First-principles data

Within PET-OMat-S (machine-learned potential), PtAg<sub>2</sub>Sn<sub>4</sub> (space group C2/m) is found to have an incompressibility of 66 GPa.
Within MACE-MPA-0 (machine-learned potential), RuAg2CuO4 (space group P2/m) is found to have an incompressibility of 100 GPa.
Within PET-OMAD-S (machine-learned potential), BeHg<sub>2</sub>Zn<sub>2</sub>S<sub>5</sub> (space group C222<sub>1</sub>) is found to have an incompressibility of 71 GPa.
Within r2SCAN, MnNiSn (space group P6<sub>3</sub>/mmc) is found to have an incompressibility of 108 GPa.
ZrMnGe (space group I4/mmm) was studied in MACE-MPA-0 (machine-learned potential), where its incompressibility equals 110 GPa.
Li<sub>2</sub>LaSbTe<sub>3</sub>S (space group Pm) was studied in PET-OMat-S+D3(BJ) (machine-learned potential), where its incompressibility equals 35 GPa.
SnS<sub>2</sub> (space group R-3m) was studied in vdW-DF-cx, where its incompressibility equals 36 GPa. When SnS2 (P-3m1) is measured, the bulk modulus is 27.9 GPa.
Within HISS, TiRu<sub>3</sub> (space group Pm-3m) is found to have an incompressibility of 298 GPa.
AgInTe<sub>2</sub> (space group Amm2) was studied in MACE-MPA-0 (machine-learned potential), where its incompressibility equals 33 GPa. In experiments on AgInTe2 (chalcopyrite, I-42d), the bulk modulus is 29.6 GPa.
Within SevenNet-0 (machine-learned potential), InAl<sub>4</sub>N<sub>2</sub>As<sub>3</sub> (space group R3m) is found to have an incompressibility of 75 GPa.
Ca<sub>4</sub>SSe<sub>3</sub> (space group R-3m) was studied in PBEsol, where its incompressibility equals 54 GPa.
Within PET-OMat-S (machine-learned potential), HfPdAu (space group I4mm) is found to have an incompressibility of 158 GPa.
FePbTeO6 (space group P312) was studied in PET-OMat-S (machine-learned potential) (remark: doubtful: it relaxed to a cell whose proportions differ from the given one's by over 8%), where its incompressibility equals 90 GPa.
Within r2SCAN, Ba2AuNiSb2 (space group P-6m2) is found to have an incompressibility of 53 GPa.
NiSi<sub>2</sub> (space group Fm-3m) was studied in r2SCAN, where its incompressibility equals 163 GPa.
Within PBEsol, Cr<sub>6</sub>AlP (space group Pm-3) is found to have an incompressibility of 253 GPa.